DFT results

1. hydrogen interstitial (H_i) in amorphous SnO2, mean over sites: DFT (r2SCAN) (remark: a learned potential made the glass; not checked against measurements; some of its traps are shallow in r2SCAN, and may ionise in a larger cell) reaction energy ΔE for converting the hydride to OH beside two trapped electrons in the -1 charge state -1.22 eV
2. hydroxylated MgO(111), with 13.1 bridging OH per nm², band of the rock of CH3 bonded to N (mixed with the antisymmetric N-C stretch of CH3 bonded to N; the 3rd highest in wavenumber of 3 such; 6 modes per cell) at the reacting site after the step O-H* + Hf(NMe2)4 → O-Hf(NMe2)3* + HNMe2, 0.9 nm² cell: DFT-PBEsol (remark: not checked against measurements; the product may have lower forms) integrated IR absorption intensity per cell, polarised along the surface normal 0.2 km/mol
3. hafnium silicate (#141), La_Hf–H_i center, charge -1, spin 1/2, about C1 symmetry, nucleus: La with 8 O at 2.31 to 2.50 Å and 1 H at 2.62 Å, part of the defect, 2.62 Å from the atom with the most spin: DD-PBE0 on HSE06 geometries (remark: this charge is never the stable one; the isotropic part lacks core polarization) isotropic HFCC for lanthanum-139 -19.6 MHz, anisotropic ¹³⁹La hyperfine coupling constant b (A∥ = a + 2b) -0.46 MHz
4. HfO2 (P42/nmc), Er on Hf's site: hybrid DFT (HSE06) (remark: the host's gap may be too narrow; set by a bond between the host's own atoms, which hardly bind the guest; not checked against measurements; 4f levels left out) (+1/−1) level relative to the valence band maximum 1.49 eV, (+1/−1) level's depth below the conduction band minimum 4.85 eV
5. non-crystalline Ga-Zn oxide of metal composition Ga:Zn = 1:2, O atom (bonded to 2 Ga and 1 Zn; 2.43 Å from the defect) at an O vacancy holding two H (charge +2; as one H on metal and a hydroxyl; the missing O was bonded to 1 Ga and 3 Zn; nearest metals Ga at 1.7 Å, Zn at 2.1 Å, Zn at 2.3 Å, Zn at 2.9 Å and Ga at 3.4 Å): HSE06 on r2SCAN geometries (remark: such values missed their lab check; a learned potential made the glass) ¹⁷O NMR quadrupolar coupling parameter C_Q 5.76 MHz
6. cubic yttrium oxide, F_O defect, net spin 1 μB at charge 0 and 0 μB at charge -1, in a metastable form at charge -1: DFT (r2SCAN) (remark: a lower electronic state was found; one charge would lose its carrier to a band; such values missed their lab check) reorganisation energy λ for q = 0, starting at the q = -1 equilibrium geometry 0.80 eV, S (q = 0, from the q = -1 geometry) 19, ħω_eff, charge state q = 0, along the 0/-1 configuration coordinate 33 meV, reorganisation energy λ for q = -1, starting at the q = 0 equilibrium geometry 0.58 eV, S (q = -1, from the q = 0 geometry) 14, ħω_eff, charge state q = -1, along the 0/-1 configuration coordinate 29 meV
7. In-Ga-Zn oxide (amorphous, 3:2:1 metal atomic ratio), O atom (bonded to 2 In and 1 Ga; to 2 In and 2 Ga without the defect; 3.78 Å from the defect) at an O vacancy holding one H (charge -1; as H on metal; the missing O was bonded to 1 In, 2 Ga and 1 Zn; nearest metals Ga at 1.8 Å, Ga at 2.2 Å, In at 2.5 Å, Ga at 3.0 Å and Zn at 3.2 Å): HSE06 on r2SCAN geometries (remark: such values missed their lab check; a learned potential made the glass; it may ionize in a larger cell; metals trap two of the electrons, and in HSE06 such forms are almost never as stable as charge +1; includes a lasting rearrangement of the glass) ¹⁷O NMR quadrupolar coupling parameter C_Q 4.97 MHz
8. tetragonal strontium titanate, Rh_Ti defect, net spin 3 μB at charge +2 and 2 μB at charge +1: DD-r2SCAN (remark: depends on the cell's size; may include a distortion of the host itself; such values missed their lab check) reorganisation energy λ for q = +2, starting at the q = +1 equilibrium geometry 0.76 eV, S (q = +2, from the q = +1 geometry) 16, ħω_eff, charge state q = +2, along the +2/+1 configuration coordinate 34 meV, reorganisation energy λ for q = +1, starting at the q = +2 equilibrium geometry 0.82 eV, S (q = +1, from the q = +2 geometry) 16, ħω_eff, charge state q = +1, along the +2/+1 configuration coordinate 40 meV
9. cuprite cuprous oxide, N_O–V_O center, charge -1, Cs but nearly C3v symmetry, local vibrational mode: the highest of 3: PBEsol at r2SCAN's lattice (remark: its lab check passed, but had no case like this; the structure may be metastable in r2SCAN) harmonic wavenumber ν̃ 700 cm-1
10. α-cristobalite SiO2(101) with 4.9 single silanols per nm², loss peak (mostly the O-H stretch of weakly hydrogen-bonded OH bonded to Si; the higher in wavenumber of 2 such) in the infrared difference spectrum (after less before, reacting groups only, field normal to the surface, 20 cm-1 line width) of the step O-H* + Mo(NMe2)4 → O-Mo(NMe2)3* + HNMe2, 1.6 nm² cell: r2SCAN+rVV10 (remark: such values missed their lab check in r2SCAN+rVV10; the product may have lower forms) band position (harmonic approximation) 3773 cm-1
11. Sb_Ti in a-Ti42Si8N50, mean over sites: DFT (r2SCAN) (remark: a learned potential made the glass) QB(Sb) 0.73 e, Sb Bader volume 20.4 Å^3, on-site magnetic moment of Sb 0 μB, nearest-neighbour distance from Sb 2.13 angstrom
12. fluorinated α-Al2O3(0001), θ(F) = 15.3 nm⁻², reaction Al* + 3 F* + NH3(g) → Al vacancy + AlF2(NH2)(g) + HF(g) at a top Al atom (originally bonded to 3 O and 3 F), 1.37 nm² cell: rev-vdW-DF2//r2SCAN+rVV10 (remark: r2SCAN+rVV10 missed its lab check on which materials etch) net reaction energy per atom removed 4.83 eV